With GGA-PBEsol, we obtain for Nb2Pt3 [Immm, orthorhombic] an enthalpy of formation of -0.69 eV per atom.